Calculated properties

Calculations on C9H16ClNO5 in P-1 with r2SCAN+rVV10 yield a formation energy of -0.5 eV atom⁻¹.
With DFT-r2SCAN, we obtain for Y3Au2Zn2Si4 in Immm a Si–Si nearest-neighbor distance of 2.33 Å, a shortest Au–Si distance of 2.40 Å, a shortest Zn–Si distance of 2.50 Å, a shortest Y–Au distance of 3.11 Å and a shortest Y–Si distance of 3.12 Å.
Calculations on NiS<sub>2</sub>O<sub>6</sub>F<sub>2</sub> in P-3, #147 with r2SCAN+U+rVV10 yield an average partial charge on nickel by Bader partitioning of 1.50 e, an average partial charge on sulfur by Bader partitioning of 4.11 e, an average partial charge on oxygen by Bader partitioning of -1.38 e and an average partial charge on fluorine by Bader partitioning of -0.72 e.
With r2SCAN+rVV10, we obtain for C<sub>10</sub>H<sub>12</sub>N<sub>6</sub>O<sub>2</sub> in P2<sub>1</sub>/c, #14 an elastic constant C<sub>46</sub> of 1.9 GPa.